DFT results

According to r2SCAN ΔSCF on r2SCAN+rVV10 geometries, a C atom (in CO; bonded to O, and to Ti of the surface) of the adsorbed product of the step W(CO)6 → W(CO)5* + CO* on clean TiN(100) (adsorbed at an areal density of 0.86/nm²) (remark: its lab check passed, but had no case like this; the program warned about the relaxation's electronic state; the product may have lower forms) has an E_B(C 1s) (E_F = 0, calibrated to one experimental line) of 285.90 eV. At the r2SCAN ΔSCF on r2SCAN+rVV10 geometries level, a surface Pt atom (bonded to 9 Pt, and to C of the adsorbate; 0.2 Å above the adsorbate-free surface's top heavy atom; one of 2 alike) beside reacted AlEt3 (split into C2H5Al (on Pt) and 2 × C2H5 (on Pt)) on clean (111) surface of platinum (adsorbed at an areal density of 0.94/nm²) (remark: its lab check passed, but had no case like this; other products may be lower) shows an E_B(Pt 4f7/2) (E_F = 0, calibrated to one experimental line) of 71.53 eV, a Pt 4f7/2 core-level shift with respect to the substrate line of 0.47 eV, an initial-state contribution to the substrate-referenced platinum 4f7/2 binding-energy shift of -0.01 eV and a core-hole screening contribution to the Pt 4f7/2 BE shift relative to the substrate signal of 0.48 eV. At the r2SCAN level, an interstitial Pt atom in Ti2CN [I4_1/amd] (atomically ordered alloy) (remark: not checked against measurements; it pushes an atom of N off its site) shows a dissolution energy of Pt, referenced to bulk Pt of 9.20 eV. According to scalar-relativistic r2SCAN, a single gas-phase pair of neutral Hf and Tl atoms (most stable electronic state found, E = 0 for the dissociated atoms) (remark: not checked against measurements; lacks spin-orbit coupling, which matters here) has an interaction energy at a separation of 1.2 Å of 134.5 eV, an interaction energy at a separation of 1.3 Å of 88.77 eV, an interaction energy at a separation of 1.4 Å of 59.26 eV, an interaction energy at a separation of 1.5 Å of 39.89 eV, an interaction energy at a separation of 1.6 Å of 26.88 eV and an interaction energy at a separation of 1.8 Å of 11.73 eV. According to PBEsol on r2SCAN geometries, a single Al impurity atom in amorphous BN with sp² bonding (charge state +1, averaged over cells) (remark: not checked against measurements; the glass is a bond-switching model; may be too low, as a lower state was found; charge or spin leaves the guest in some cells; a lower path may be missing) has an activation barrier for moving 10 Å from the ground-state site of 4.06 eV. According to HISS, Ti on the Ga site in CuAu-I ordered InGaAs2 [P-4m2] (total magnetization (μB): 0 for q = +1, 1 for q = 0) (remark: a lower electronic state was found; one charge would lose its carrier to a band; such values missed their lab check) has an E_em for electron capture at q = +1 (vertical, if radiative) of 0.81 eV and a vertical excitation energy from the VBM to the defect level, initial charge state +1 of 0.13 eV. According to HSE06 ΔSCF on r2SCAN geometries, Sn on the Hf site paired with S on the O site in monoclinic hafnium oxide [P2_1/c] (charge +2, on the O site with 3 Hf at 2.04 to 2.14 Å, atom: Hf with 6 O at 2.02 to 2.27 Å and 1 S at 2.48 Å, 2.3 Å from the defect) (remark: such values missed their lab check, which had only other elements; the frozen core may make Hf's shifts 10 to 20% too large) has a ΔBE(Hf 4f) vs. defect-free bulk of 0.42 eV. According to r2SCAN+rVV10//rev-vdW-DF2, the reaction Ru(PhEt)(chd)* → Ru(chd)* + PhEt* on Ru(0001) precovered with 7.5 CO per nm² (1.59 nm² cell, PhEt: ethylbenzene, chd: 1,3-cyclohexadiene) (remark: the same calculation in rev-vdW-DF2 missed its lab check on clean surfaces' barriers; any barrier to entering the layer is left out; DFT didn't follow the whole path; the saddle is mainly another motion than the bond's breaking) has an energy of the activated complex relative to the reactant in the gas phase of -1.19 eV. According to r2SCAN on HSE06 geometries, Y on the La site paired with Sr on the La site in hexagonal lanthanum oxide (charge 0, spin 1/2, about C1 symmetry, nucleus: O with 1 Y at 2.42 Å, 1 O at 2.49 Å, 3 La at 2.66 to 2.93 Å and 1 Sr at 2.72 Å, with the most spin) (remark: a lower, rearranged state exists) has an electric quadrupole interaction constant eQV_zz/h of O-17 of -9.54 MHz and a net spin within the atom's Voronoi cell of 0.548 electrons. According to LAK on r2SCAN geometries, an O atom (bonded to 4 In; 2.99 Å from the defect) at an O vacancy with one H 3.5 Å away (charge -1; as H on metal; the missing O was bonded to 2 In and 1 Ga; the metals nearest to the vacant site are In at 1.7 Å, In at 1.8 Å, In at 2.1 Å, In at 3.0 Å and In at 3.6 Å) in amorphous mixed oxide of indium, gallium and zinc in the atomic proportions 4:1:1 (remark: such values missed their lab check; a learned potential made the glass; it may ionize in a larger cell; metals trap two of the electrons, and in HSE06 such forms are almost never as stable as charge +1) has a ¹⁷O NMR quadrupolar coupling parameter C_Q of 1.95 MHz. According to ωB97M-V//ωB97X-D3(BJ), gas-phase BCl2[N(Si(CH3)3)2] → BCl2 + N(Si(CH3)3)2 (hmds: bis(trimethylsilyl)amido) (remark: not checked against measurements) has a BDE(0 K) of 5.73 eV. At the r2SCAN+rVV10 level, the reaction S (adatom) + Si (top layer) → S (top layer) + Si (adatom) (an adatom's exchange into the top layer) on clean Si0.5Ge0.5(001)-2×1, strained to the lattice of Si (−2.0%) (2.36 nm² cell) (remark: its electronic state is in doubt; one random arrangement of the alloy) shows a ZPE correction to E_a of -0.04 eV. According to r2SCAN+rVV10, Zr(NMe2)4 adsorbed on bare wurtzite ZnO(10-10) (0.54 intact molecules per nm²) has a deformation energy of the substrate of 1.88 eV, an E_def(adsorbate) of 3.61 eV, an interaction energy between the deformed adsorbate and the deformed surface of -9.67 eV and a ΔE_c,nl on adsorption (nonlocal dispersion term) of -1.08 eV. According to r2SCAN, an O atom (bonded to 4 In; 2.64 Å from the defect) at an O vacancy holding one H (charge +1; as H on metal; the missing O was bonded to 3 In and 1 Zn; nearest metals In at 2.1 Å, In at 2.2 Å, Zn at 2.6 Å, In at 2.7 Å and Zn at 2.9 Å) in amorphous mixed oxide of indium, gallium and zinc in the atomic proportions 3:1:1 (remark: such values missed their lab check; a learned potential made the glass; the sign means little, as η is near 1) has a ¹⁷O NMR quadrupolar coupling parameter C_Q of 2.93 MHz and a η_Q of 0.90. At the harmonic transition-state theory on optB88-vdW//rev-vdW-DF2 level, the reaction Ti(CH3)2(Cp)* → Ti(CH3)(Cp)* + CH3* on Si/Ti-terminated C54-TiSi2(131) (axes a < b < c) (remark: the same calculation in rev-vdW-DF2 missed its lab check on barriers) shows a log₁₀ of the forward rate constant k_f (s⁻¹) at 200 °C of 12.5, a log₁₀ of the forward rate constant k_f (s⁻¹) at 300 °C of 12.6, a log₁₀ of the forward rate constant k_f (s⁻¹) at 400 °C of 12.6 and a log10(k_rev/s⁻¹) at 300 °C, per site at unit coverages of 8.0. According to LAK on r2SCAN geometries, an O atom (bonded to 4 Zn; 3.22 Å from the defect) at interstitial H (charge +1; as a hydroxyl; nearest metals Zn at 2.3 Å, Zn at 2.4 Å, Ga at 2.5 Å, Zn at 2.6 Å and Ga at 2.7 Å) in amorphous mixed oxide of indium, gallium and zinc in the atomic proportions 1:3:6 (remark: such values missed their lab check; a learned potential made the glass) has a ¹⁷O NMR quadrupolar coupling parameter C_Q of -2.93 MHz. At the rev-vdW-DF2 level, a two-layer PtSSe-on-GaS stack in AbbA BcA order, Se-Pt-S from the bottom within PtSSe (stacking sequence read from the bottom up, capital letters denote anions, lattice-matched by strain) (remark: not checked against measurements) shows an E_VBM − E_vac (top side) of -6.548 eV and a CB edge position vs. top vacuum level of -5.028 eV. At the LAK on r2SCAN geometries level, a Ga atom (bonded to 5 O; 3.93 Å from the defect) at an O vacancy holding two H (charge 0; as two H on metals; the missing O was bonded to 4 In; nearest metals In at 2.2 Å, In at 2.3 Å, In at 2.4 Å, In at 2.8 Å and Zn at 3.0 Å) in amorphous mixed oxide of indium, gallium and zinc in the atomic proportions 2:1:3 (remark: such values missed their lab check; a learned potential made the glass) shows a nuclear quadrupole coupling constant C_Q of ⁷¹Ga of -6.1 MHz. According to r2SCAN + T-matrix and Boltzmann transport, Cu on the C site in β-silicon carbide (defect conc. 1E20/cm³, zero charge, 3 unpaired e⁻) (remark: this method missed its lab check; leaves out scattering by the defect's spin or reorientation; may not be converged in the phonon mesh) has a κ_L at 200 K of 298 W/m·K, a κ_L at 400 K of 170 W/m·K and a κ_L at 600 K of 122 W/m·K. At the HSE06 on r2SCAN+rVV10 geometries level, the polar Pca2₁ phase of HfO2 with 12.5 cat.% Y and 6.25 cat.% W (unstressed, one Hf26Y4W2O64 SQS, uniform polarization inversion, polar → tetragonal → reversed polar) shows a calculated bandgap energy (at the transition state) of 3.97 eV. According to ωB97X-D3(BJ), gaseous IrH2I(PF3)3 has a magnitude of the dipole moment of 2.97 D. According to PBE0-D3(BJ)/SMD//B3LYP-D4 with no outer waters, the aqueous half-reaction [WO2F4]²⁻ + H⁺ + e⁻ ⇌ [WOF4(OH)]²⁻ (remark: the same calculation in ωB97M-V/SMD missed its lab check; the method's mean absolute error on like measurements is 0.38 V) has an E° vs SHE of -0.54 V. According to HISS, near-interface Al_Hf in an a-HfO2/a-SiO2 stack (7-coordinated site (all O) in amorphous HfO2, 0.2 Å away from interface 2) (remark: one site in one model; not converged with the cell's size; the same calculation in HSE06 missed its lab check) has an E(0/-1) − E_V, with E_V of amorphous HfO2 of 1.16 eV. According to rev-vdW-DF2, the band of the antisymmetric N-H stretch of weakly hydrogen-bonded NH2 bonded to Hf and Si (the lower in wavenumber of 2 such; one mode per cell) at the reacting site after the step N-H* + N-HfCl3* → (N)2HfCl2* + HCl (earlier: HfCl4 binds at N-H and loses Cl as HCl) on β-Si3N4(0001) with 6.0 NH2 and 6.0 NH per nm² (1.5 nm² cell) (remark: the product may have lower forms) has an average length of the bonds undergoing the stretching vibration of 1.029 Å.